| compound | symmetry | theory | mean atomic volume [Å^3/atom] |
|---|---|---|---|
| BaAl2SnO6 | P4/mmm | MACE-MPA-0 (machine-learned potential) | 11.3 |
| GaAlAsSb | Pmm2 | GGA-PBEsol | 25.8 |
| CsRbSnI6 | F-43m | PET-OMat-S (machine-learned potential) | 47.7 |
| ordered In0.5Ga0.5Sb | P3m1 | PET-OMat-S (machine-learned potential) | 33.4 |